{"compound": "Al20In6WSc27", "space_group": "Pm-3m", "method": "PBEsol", "shear modulus [GPa]": 41, "Young's modulus [GPa]": 105}
{"compound": "VTiN2", "space_group": "R-3m", "method": "r2SCAN", "shear modulus [GPa]": 193.3, "Young's modulus [GPa]": 468}
{"compound": "Ni17La2", "space_group": "R-3m", "method": "r2SCAN", "shear modulus [GPa]": 76, "Young's modulus [GPa]": 196}
{"compound": "Mn3Te4", "space_group": "P-43m", "method": "r2SCAN", "shear modulus [GPa]": 6, "Young's modulus [GPa]": 16}
{"compound": "MnNbGe", "space_group": "P-62m", "method": "PBEsol", "shear modulus [GPa]": 97, "Young's modulus [GPa]": 247}
{"compound": "Bi2CdMg2", "space_group": "P21/m", "method": "r2SCAN+rVV10", "shear modulus [GPa]": 17, "Young's modulus [GPa]": 44}
{"compound": "CaCu3SnTc3O12", "space_group": "P21/m", "method": "r2SCAN+U", "shear modulus [GPa]": 99, "Young's modulus [GPa]": 258}
{"compound": "CoTiO3", "space_group": "R3c", "method": "r2SCAN+U", "shear modulus [GPa]": 77, "Young's modulus [GPa]": 204}